First-principles data

Crystal  Symmetry  Case  Method  Room-temperature resistivity [μΩ·cm]
AlSc2Zr  P4/mmm  on the lattice of MgSc2Zr  DFT-PBEsol  65.4
BaCaCd2Ag2  P-3m1  -  DFT-r2SCAN  24.2